Computed values

formula & symmetry & system & theory & remark & result \\
\hline
TiSi & Pnma & O bound to the Ti vacancy, O coordinated by 1 Si and 2 Ti, vacancy formation energy included, O referenced to O$_{2}$ gas and removed Ti to elemental Ti & RPBE on rescaled r2SCAN geometries & not checked against measurements & solution energy (without zero-point energy) 1.30 eV; solution energy (with zero-point energy from r2SCAN) 1.32 eV \\
ScAl$_{3}$ & Pm$\bar{3}$m & Mn-for-Sc substitution ($\mathrm{Mn_{Sc}}$), Δμ$_{i}$ ≤ 0 and vacancy E$_{f}$ ≥ 0 as the only bounds on the rich limits, no limits from other compounds & r²SCAN & not checked against measurements & solution energy (Al-rich, Mn from bulk Mn) -0.21 eV; solution energy (Sc-rich, Mn from bulk Mn) 1.75 eV \\
hydrogenated a-Si containing 10 atomic percent hydrogen (represented by H$_{12}$Si$_{108}$) & - & one HF molecule, lowest-energy interstitial site of one cell, centre 2.89 Å from the nearest pristine host atom, shortest contact with the host H···Si 2.28 Å & r2SCAN+rVV10 & not checked against measurements; a learned potential made the glass; for the intact gas, which may also react with the glass & solution energy (from the free gas, negative if bound) -0.24 eV; zero-point correction to the solution energy 0.03 eV \\
TiB$_{2}$ & P6/mmm & Ag-for-Ti substitution ($\mathrm{Ag_{Ti}}$) & PBEsol on r2SCAN geometries & not checked against measurements; may not be converged with the cell's size & solution energy (against bulk Ag and bulk Ti) 6.82 eV \\
AlNi & Pm$\bar{3}$m & Na-for-Al substitution ($\mathrm{Na_{Al}}$), Δμ$_{i}$ ≤ 0 and vacancy E$_{f}$ ≥ 0 as the only bounds on the rich limits, no limits from other compounds & PBEsol on r2SCAN geometries & not checked against measurements & solution energy (Ni-rich, Na from bulk Na) 1.70 eV; solution energy (Al-rich, Na from bulk Na) 2.82 eV \\
Ti$_{5}$Si$_{3}$ & P6$_{3}$/mcm & Mo-for-Si substitution ($\mathrm{Mo_{Si}}$) & optB86b-vdW on r2SCAN geometries & not checked against measurements & solution energy (against bulk Mo and bulk Si) 2.99 eV \\
an extra Cu atom in amorphous Mo2C & - & relaxed from the largest voids, mean over sites & r²SCAN & not checked against measurements; a learned potential made the glass & solution energy (against bulk Cu) 1.18 eV \\
an extra La atom in organosilicate glass (SiCOH) with one methyl group to three Si & - & charge 0, mean over cells' lowest sites & r²SCAN & not checked against measurements; the glass is a bond-switching model & solution energy (against bulk La) 0.53 eV; solution energy (against a free La atom) -3.40 eV \\
single Mg impurity atom in low-density glassy SiO$_{2}$ & - & charge state +1, E$_{F}$ at midgap, averaged over the lowest-energy site of each cell & HSE06 on r2SCAN geometries & not checked against measurements; the glass is a bond-switching model & solution energy (against a free Mg atom) -0.91 eV \\
a-Si$_{4}$O$_{5}$N$_{2}$ & - & one Ar atom, lowest-energy interstitial site of one cell, centre 2.85 Å from the nearest pristine host atom, shortest contact with the host Ar···O 2.94 Å & rev-vdW-DF2 on r2SCAN+rVV10 geometries & not checked against measurements; a learned potential made the glass & solution energy (from the free gas, negative if bound) -0.02 eV \\
Rh atom inserted into amorphous Ta$_{50}$N$_{32}$O$_{18}$ & - & starting positions at the largest voids, after relaxation, mean over sites & PBEsol on r2SCAN geometries & not checked against measurements; a learned potential made the glass; the glass settled further at some sites & solution energy (against bulk Rh) -0.14 eV \\
Mo2N & I41/amd & interstitial Ru & optB86b-vdW on r2SCAN geometries & not checked against measurements; the host's order may not be its lowest; the perfect host can distort, which makes this less sure; a lower, rearranged form of the interstitial may be missing; a lower, disordered structure isn't counted & solution energy (against bulk Ru) 4.92 eV \\
IrO2 & P42/mnm & interstitial W & RPBE on r2SCAN geometries & not checked against measurements; it pushes an atom of Ir off its site & solution energy (against bulk W) 2.60 eV \\
TaN & P-62m & interstitial Cl, most stable site, Cl taken from HCl with release of H2 & PBEsol on rescaled r2SCAN geometries & not checked against measurements; the small cell strains the interstitial, raising its energy & solution energy (without zero-point energy) 7.32 eV; solution energy (with zero-point energy from r2SCAN) 7.34 eV \\
extra Zn atom in phosphosilicate glass with one P to eight Si & - & charge state +2, E$_{F}$ at midgap, averaged over the lowest-energy site of each cell & DD-PBE0 on r2SCAN geometries & not checked against measurements; the glass is a bond-switching model & solution energy (against a free Zn atom) -0.56 eV \\
single interstitial Al atom in a-SiBCN:H with 8% H & - & charge state +3, E$_{F}$ at midgap, averaged over the lowest-energy site of each cell & DD-PBE0 on r2SCAN geometries & not checked against measurements; the glass is a bond-switching model; the guest binds to a flaw of the glass in some cells; the glass settled further in some cells & solution energy (against a free Al atom) -3.43 eV \\
Li atom inserted into amorphous Si$_{4}$O$_{5}$N$_{2}$ & - & charge state +1, E$_{F}$ at midgap, averaged over the lowest-energy site of each cell & DD-PBE0 on r2SCAN geometries & not checked against measurements; a learned potential made the glass & solution energy (against a free Li atom) -3.15 eV \\
a-SiN:H with 20 at.% H (Si$_{44}$N$_{62}$H$_{26}$ model) & - & one H2O molecule, lowest-energy interstitial site of one cell, centre 2.05 Å from the nearest pristine host atom, shortest contact with the host H···N 1.86 Å & r2SCAN+rVV10 & not checked against measurements; the glass is a bond-switching model; for the intact gas, which may also react with the glass & solution energy (from the free gas, negative if bound) -0.82 eV; zero-point correction to the solution energy 0.11 eV \\
La atom inserted into amorphous SiO$_{2}$ & - & charge state +2, E$_{F}$ at midgap, averaged over the lowest-energy site of each cell & HSE06 on r2SCAN geometries & not checked against measurements; a learned potential made the glass; charge or spin leaves the guest in some cells & solution energy (against a free La atom) -4.87 eV \\
K atom inserted into amorphous Zn$_{2}$SiO$_{4}$ & - & charge state +1, E$_{F}$ at midgap, averaged over the lowest-energy site of each cell & r²SCAN & not checked against measurements; a learned potential made the glass & solution energy (against bulk K) -2.54 eV; solution energy (against a free K atom) -3.39 eV \\
carbon-bridged OSG (SiCOH) with bridging CH$_{2}$:O = 1:3 (model Si$_{32}$C$_{16}$O$_{48}$H$_{32}$) & - & one Kr atom, lowest-energy interstitial site of one cell, centre 2.74 Å from the nearest pristine host atom, shortest contact with the host Kr···H 2.86 Å & PBE0-D3(BJ) on r2SCAN+rVV10 geometries & not checked against measurements; the glass is a bond-switching model & solution energy (from the free gas, negative if bound) -0.26 eV \\
TiC & Fm$\bar{3}$m & B bound to the C vacancy, B adjacent to 6 Ti, counting the cost of creating the vacancy, α-rhombohedral boron as B source, pure C as sink for the removed atom & PBEsol on rescaled r2SCAN geometries & not checked against measurements & solution energy (without zero-point energy) 1.14 eV \\
Co atom inserted into amorphous Si$_{3}$N$_{4}$ & - & defect charge 0, energetically preferred site of each cell, arithmetic mean over cells & DD-PBE0 on r2SCAN geometries & not checked against measurements; a learned potential made the glass; the guest binds to a flaw of the glass in some cells & solution energy (against a free Co atom) -2.52 eV \\
TaB$_{2}$ & P6/mmm & H in an interstitial position ($\mathrm{H_{i}}$), ground-state configuration, H adjacent to 2 B and 3 Ta, H$_{2}$ gas as the H reservoir & r²SCAN & not checked against measurements; the real crystal is probably full of vacancies, unlike this ideal one & solution energy (without zero-point energy) 2.68 eV; solution energy (with zero-point energy) 2.77 eV \\
NbN & P$\bar{6}$m2 & W-for-Nb substitution ($\mathrm{W_{Nb}}$), Δμ$_{i}$ ≤ 0 and vacancy E$_{f}$ ≥ 0 as the only bounds on the rich limits, no limits from other compounds & RPBE on r2SCAN geometries & not checked against measurements & solution energy (Nb-rich, W from bulk W) 1.39 eV; solution energy (N-rich, W from bulk W) -0.52 eV \\
Ru atom inserted into amorphous Ti$_{38}$B$_{25}$N$_{37}$ & - & starting positions at the largest voids, after relaxation, mean over sites & PBEsol on r2SCAN geometries & not checked against measurements; a learned potential made the glass & solution energy (against bulk Ru) 0.33 eV \\
AlOs & Pm$\bar{3}$m & C bound to the Os vacancy, C surrounded by 2 Al and 3 Os, including the cost of creating the vacancy, relative to C in diamond and pure elemental Os & r2SCAN+rVV10 on rescaled r2SCAN geometries & not checked against measurements & solution energy (without zero-point energy) 2.96 eV \\
TaTiN$_{2}$ & I4$_{1}$/amd & Mo in an interstitial position ($\mathrm{Mo_{i}}$), alloy with ordered site occupancies & optB86b-vdW on r2SCAN geometries & not checked against measurements & solution energy (against bulk Mo) 8.58 eV \\
Pd$_{2}$Si & P$\bar{6}$2m & O in an interstitial position ($\mathrm{O_{i}}$), minimum-energy configuration, O uptake from O$_{2}$ gas & RPBE on rescaled r2SCAN geometries & not checked against measurements & solution energy (without zero-point energy) -0.13 eV; solution energy (with zero-point energy from r2SCAN) -0.12 eV \\
fluorine-doped silicate glass (SiOF) with 7 at% F (Si$_{36}$F$_{8}$O$_{68}$ supercell) & - & one H2O molecule, lowest-energy interstitial site of one cell, centre 2.54 Å from the nearest pristine host atom, shortest contact with the host H···F 2.00 Å & PBE0-D3(BJ) on r2SCAN+rVV10 geometries & not checked against measurements; the glass is a bond-switching model & solution energy (from the free gas, negative if bound) -0.42 eV \\
AlRh & Pm$\bar{3}$m & B bound to the Rh vacancy, B coordinated by 8 Al and 6 Rh, vacancy formation energy included, B referenced to α-rhombohedral boron and removed Rh to elemental Rh & PBEsol on rescaled r2SCAN geometries & not checked against measurements & solution energy (without zero-point energy) 4.29 eV \\
WSi$_{2}$ & I4/mmm & Ni in an interstitial position ($\mathrm{Ni_{i}}$) & r²SCAN & not checked against measurements; may not be converged with the cell's size & solution energy (against bulk Ni) 1.78 eV \\